[DFT (r2SCAN)] Co4Cu5 (I4/mmm): cell volume per atom = 11.2 Å3/atom
[DFT (PBEsol)] InGaSb2 (Pmc21), (110) surface, 3.9 Å film: EA = 3.74 eV